trigonal Ga4Al2P3As3 in P3m1, -0.5% uniaxial strain along [11-20]; PBEsol; cell volume per atom 21.4 A^3/atom